First-principles data

At the revTPSS level, Pb₃Si₇ (R3m) shows a density of electronic states g(E) within roughly 0.2 eV on either side of the Fermi level of 0.086 states/eV per atom. According to PBEsol, MnP-type NiSi (Pnma) (at 10 GPa) has a density of electronic states g(E) within roughly 0.2 eV on either side of the Fermi level of 0.232 states/eV per atom. At the r2SCAN level, ThFe₂ (Fd3̄m) shows a density of electronic states g(E) within roughly 0.2 eV on either side of the Fermi level of 1.168 states/eV per atom, a degree of spin polarisation around E_F of -28.05 % and a maximum local spin moment of 2.528 Bohr magnetons. At the PBE+D3(BJ) level, InBNBi (Cm) (at the lattice parameters of InBNSb) shows a density of electronic states g(E) within roughly 0.2 eV on either side of the Fermi level of 0.324 states/eV per atom and a mean Fermi speed of 7.265 10⁵ m/s. At the vdW-DF level, RuNiCo₂ (P4/mmm) (at 6 GPa) shows a density of electronic states g(E) within roughly 0.2 eV on either side of the Fermi level of 1.672 states/eV per atom, a degree of spin polarisation around E_F of -14.06 % and a maximum local spin moment of 1.484 Bohr magnetons. At the PBE level, ZrNb3C4 (R-3m) (-1.5% biaxial strain in the (0001) plane) shows a density of electronic states g(E) within roughly 0.2 eV on either side of the Fermi level of 0.326 states/eV per atom, an elastic strain energy of 9.713 meV atom⁻¹ and a mean in-plane stress (negative in compression) of -8.864 GPa. At the AM05 level, WMo₂ (Fmmm) (at the lattice parameters of NbMo₂) shows a density of electronic states g(E) within roughly 0.2 eV on either side of the Fermi level of 0.545 states/eV per atom and a mean Fermi speed of 7.504 10⁵ m/s. At the PBEsol level, Hf5Al2C3 (R-3m) (remark: doubtful) shows a density of electronic states g(E) within roughly 0.2 eV on either side of the Fermi level of 0.244 states/eV per atom. At the r2SCAN level, BiRuO₃ (P4mm) shows a density of electronic states g(E) within roughly 0.2 eV on either side of the Fermi level of 0.458 states/eV per atom. At the LDA level, Ga3AlN3As (P3m1) shows a density of electronic states g(E) within roughly 0.2 eV on either side of the Fermi level of 0.165 states/eV per atom. According to MS2, Rb₂TeBrF₆ (Fm3̄m) has a density of electronic states g(E) within roughly 0.2 eV on either side of the Fermi level of 0.388 states/eV per atom. According to r²SCAN+D3(BJ), PbSiGe2 (P3m1) (-2% biaxial strain in the (11-20) plane) has a density of electronic states g(E) within roughly 0.2 eV on either side of the Fermi level of 0.146 states/eV per atom. According to SCAN, TiNbGe₂ (Cmmm) has a density of electronic states g(E) within roughly 0.2 eV on either side of the Fermi level of 0.446 states/eV per atom and a mean Fermi speed of 4.678 10⁵ m/s. At the rSCAN level, PtGe2 (P6/mmm) shows a density of electronic states g(E) within roughly 0.2 eV on either side of the Fermi level of 0.671 states/eV per atom and a mean Fermi speed of 6.278 10⁵ m/s. According to revPBE+SOC, ZrAl₂Sn (Pmm2) has a density of electronic states g(E) within roughly 0.2 eV on either side of the Fermi level of 0.414 states/eV per atom. According to LDA, Mg2CuZnO4 (P4/mmm) has a density of electronic states g(E) within roughly 0.2 eV on either side of the Fermi level of 0.173 states/eV per atom. According to r2SCAN, Ag₃CuNi₂Sn₂ (Pm) ([001] axis strained uniaxially by +2%) (remark: doubtful: the average over energy may be far from the value at the Fermi level itself, and can even change the other way) has a density of electronic states g(E) within roughly 0.2 eV on either side of the Fermi level of 0.423 states/eV per atom. At the PBEsol level, Ca₂Y₂CBi₂ (P6̄m2) (remark: doubtful) shows a density of electronic states g(E) within roughly 0.2 eV on either side of the Fermi level of 0.130 states/eV per atom. According to GFN1-xTB (tight binding), CuBr2 (C2/m) (+1.6% biaxial strain in the (001) plane, other dimensions held) (remark: doubtful: it relaxed to a cell whose proportions differ from the given one's by over 8%) has a density of electronic states g(E) within roughly 0.2 eV on either side of the Fermi level of 1.144 states/eV per atom, a mean Fermi speed of 1.694 10⁵ m/s, an elastic strain energy of 4.233 meV atom⁻¹ and a mean in-plane stress (negative in compression) of 1.373 GPa. At the PBE level, LiRu₂CuO₆ (R32) shows a density of electronic states g(E) within roughly 0.2 eV on either side of the Fermi level of 0.729 states/eV per atom. According to LDA, TiPtSe4 (P-3m1) has a density of electronic states g(E) within roughly 0.2 eV on either side of the Fermi level of 0.303 states/eV per atom. At the rSCAN level, TaMoSSe₃ (P3m1) shows a density of electronic states g(E) within roughly 0.2 eV on either side of the Fermi level of 0.411 states/eV per atom. At the PBEsol level, VTi2NiSi4 (Pm) (remark: doubtful: the average over energy may be far from the value at the Fermi level itself, and can even change the other way) shows a density of electronic states g(E) within roughly 0.2 eV on either side of the Fermi level of 0.544 states/eV per atom. According to PBE, W₂C (P3̄1m) has a density of electronic states g(E) within roughly 0.2 eV on either side of the Fermi level of 0.575 states/eV per atom.